We ran LAK on r²SCAN geometries on a Ga atom (bonded to 6 O; 3.85 Å from the defect) at an O vacancy holding one H (charge +1; as H on metal; the missing O was bonded to 1 In and 2 Ga; nearest metals Ga at 1.7 Å, In at 2.2 Å, Ga at 2.8 Å, Ga at 3.0 Å and Ga at 3.3 Å) in a-In-Ga-O (cation ratio In:Ga = 1:5) (remark: such values missed their lab check; a learned potential made the glass; includes a lasting rearrangement of the glass; the sign means little, as η is near 1) and found that its ⁷¹Ga quadrupole coupling C_Q (eQV_zz/h) is -16.5 MHz.
We ran DFT (r2SCAN) on a Ga atom (neighbours O at 1.82, 1.87 and 1.89 Å; H at 1.59 Å; nearest metal Zn at 2.95 Å; 1.59 Å from the defect) at an O vacancy holding one H (charge +1; as H on metal; the missing O was bonded to 2 Ga and 1 Zn; nearest metals Ga at 1.9 Å, Zn at 2.0 Å, Ga at 2.5 Å, Ga at 2.5 Å and Zn at 3.5 Å) in amorphous Ga-Zn oxide (Ga:Zn = 2:1) (remark: such values missed their lab check; a learned potential made the glass; includes a lasting rearrangement of the glass) and found that its ⁷¹Ga quadrupole coupling C_Q (eQV_zz/h) is -12.9 MHz and its asymmetry parameter of the nuclear quadrupole interaction is 0.67.
We ran HSE06 on r²SCAN geometries on a Ga atom (bonded to 4 O at 1.80 to 1.89 Å) (the lower in coupling of 2 such) in a-Ga-Zn-O (cation ratio Ga:Zn = 5:1) (defect-free, melt-quenched sample 4) (remark: such values missed their lab check; a learned potential made the glass) and found that its ⁷¹Ga quadrupole coupling C_Q (eQV_zz/h) is 13.9 MHz.
When a Ga atom (bonded to 4 O; 2.85 Å from the defect) at an O vacancy holding one H (charge +1; as H on metal; the missing O was bonded to 2 Ga and 1 Zn; nearest metals Ga at 1.8 Å, Zn at 2.1 Å, Ga at 2.8 Å, Zn at 2.9 Å and Ga at 3.2 Å) in a-Ga-Zn-O (cation ratio Ga:Zn = 1:1) is calculated with LAK on r²SCAN geometries (remark: such values missed their lab check; a learned potential made the glass; the sign means little, as η is near 1), the ⁷¹Ga quadrupole coupling C_Q (eQV_zz/h) is -25.4 MHz.
We ran DFT (r2SCAN) on a Ga atom (neighbours O at 1.91, 1.92 and 2.04 Å; H at 1.53 Å; nearest metal Ga at 3.15 Å; 1.53 Å from the defect) at an O vacancy with one H 2.5 Å away (charge -1; as H on metal; the missing O was bonded to 2 Ga and 1 Zn; the metals nearest to the vacant site are Ga at 1.4 Å, Zn at 1.6 Å, Ga at 2.9 Å, Ga at 3.4 Å and Zn at 3.4 Å) in In-Ga-Zn oxide (amorphous, 2:3:1 metal atomic ratio) (remark: such values missed their lab check; a learned potential made the glass; metals trap two of the electrons, and in HSE06 such forms are almost never as stable as charge +1; the sign means little, as η is near 1) and found that its ⁷¹Ga quadrupole coupling C_Q (eQV_zz/h) is -32.9 MHz and its asymmetry parameter of the nuclear quadrupole interaction is 0.93.
We ran DFT (r2SCAN) on a Ga atom (neighbours O at 1.81, 1.84, 1.85 and 1.87 Å; nearest metal Ga at 3.02 Å; 3.94 Å from the defect) at an O vacancy (charge +2; the missing O was bonded to 3 Ga; nearest metals Ga at 2.4 Å, Ga at 2.5 Å, Ga at 2.7 Å, Ga at 3.1 Å and Ga at 3.7 Å) in amorphous Ga2O3 (remark: such values missed their lab check; a learned potential made the glass; includes a lasting rearrangement of the glass) and found that its ⁷¹Ga quadrupole coupling C_Q (eQV_zz/h) is 10.2 MHz and its asymmetry parameter of the nuclear quadrupole interaction is 0.86.